According to optB88-vdW//rev-vdW-DF2, the reaction MoH2(EtCp)2* → MoH(EtCp)2* + H* on Mo(110) precovered with 9.1 H per nm² (1.75 nm² cell) (remark: the same calculation in rev-vdW-DF2 missed its lab check on clean surfaces' barriers) has an Ea,app (from the gas-phase reactant) of -3.94 eV and a ΔΔE_TS (covered − clean, each vs. gas phase) of 0.48 eV.